r2SCAN+U predicts that the (10-14) surface of NiGeO3 (R-3) has a surface formation energy of 1.3 J m-2.

r2SCAN meta-GGA predicts that the (10-14) surface of corundum-type V2O3 (R-3c) has a surface formation energy of 1.6 J m-2.

r2SCAN meta-GGA gives the (20-3) surface of In5S7 (C2/m) (remark: perhaps lowered by a distortion) a surface formation energy of 0.2 J m-2.

r2SCAN meta-GGA gives the (331) surface of HfIrSn (F-43m) a surface formation energy of 1.7 J m-2.

r2SCAN meta-GGA predicts that the (001) surface of ReMn2B (Cmcm) has a surface formation energy of 2.4 J m-2.

r2SCAN meta-GGA predicts that the (001) surface of CdAs (Pbca) has a surface formation energy of 0.5 J m-2.

r2SCAN+rVV10 gives the (101) surface of InPb2Bi (P4/mmm) a surface formation energy of 0.5 J m-2.

r2SCAN meta-GGA predicts that the (102) surface of SrMg2N2 (Pnma) has a surface formation energy of 1.0 J m-2.

r2SCAN meta-GGA predicts that the (0001) surface of Sr2Pb (P63/mmc) has a surface formation energy of 0.5 J m-2.

r2SCAN meta-GGA gives the (001) surface of Li5SiSb4 (C2/m) a surface formation energy of 0.3 J m-2.

r2SCAN meta-GGA gives the (0001) surface of Sc7B8O3 (P-3m1) a surface formation energy of 1.4 J m-2.

r2SCAN meta-GGA gives the (001) surface of ZrCr2 (I41/amd) a surface formation energy of 2.0 J m-2.

r2SCAN+rVV10 predicts that the (0001) surface of NaLa2BiSeS (P-3m1) (remark: may be polar) has a surface formation energy of 0.8 J m-2.

r2SCAN+rVV10 predicts that the (010) surface of Ba4CuGaN4 (Cmmm) has a surface formation energy of 0.7 J m-2.

r2SCAN+U gives the (100) surface of V2SiO4 (Fd-3m) (remark: may be polar) a surface formation energy of 1.7 J m-2.

r2SCAN+rVV10 gives the (111) surface of niobium oxynitride (Pca21) a surface formation energy of 1.7 J m-2.

DFT (PBEsol) predicts that the (30-31) surface of SrPtAg4 (P-6m2) has a surface formation energy of 1.0 J m-2.

r2SCAN meta-GGA predicts that the (100) surface of Zn2GaSbSe2 (Imm2) has a surface formation energy of 0.5 J m-2.

r2SCAN meta-GGA predicts that the (311) surface of Ni2AlO4 (Fd-3m) has a surface formation energy of 1.6 J m-2.

r2SCAN meta-GGA gives the (01-15) surface of MnNi4Al2Si (R-3m) a surface formation energy of 1.8 J m-2.

r2SCAN meta-GGA gives the (201) surface of HfZrRh2Sb2 (P-4m2) (remark: may be polar) a surface formation energy of 1.9 J m-2.

r2SCAN meta-GGA predicts that the (511) surface of BeS2 (Pa-3) has a surface formation energy of 0.2 J m-2.

r2SCAN meta-GGA gives the (110) surface of Ca3Sc4O8 (C2/m) a surface formation energy of 1.2 J m-2.

r2SCAN meta-GGA predicts that the (010) surface of SrGa2O4 (Pnma) has a surface formation energy of 1.2 J m-2.

r2SCAN meta-GGA predicts that the (210) surface of CaPr2YZn2 (P21/m) has a surface formation energy of 0.9 J m-2.

r2SCAN+rVV10 gives the (110) surface of MgIn6As4Se4 (F-43m) a surface formation energy of 0.8 J m-2.

r2SCAN meta-GGA gives the (11-20) surface of Ga2AlO4 (R3m) a surface formation energy of 1.5 J m-2.

r2SCAN meta-GGA gives the (211) surface of Ni3Pt13 (Amm2) a surface formation energy of 1.8 J m-2.

r2SCAN meta-GGA gives the (10-13) surface of lutetium borate (P-62c) a surface formation energy of 1.4 J m-2.

r2SCAN+rVV10 gives the (010) surface of Pb2HfSe4 (Pbam) a surface formation energy of 0.3 J m-2.

r2SCAN+rVV10 predicts that the (101) surface of NbSeBr3 (P2/c) has a surface formation energy of 0.2 J m-2.

r2SCAN meta-GGA gives the (110) surface of CuBe2 (I4/mmm) a surface formation energy of 1.9 J m-2.